| formula | symmetry | functional | E_g,dir − E_g (HSE06+SOC) [eV] | SOC-induced band gap narrowing (HSE06) [eV] |
|---|---|---|---|---|
| Ge2As2Te5 | P-3m1 | HSE06 with spin-orbit coupling | 0.05 | 0.10 |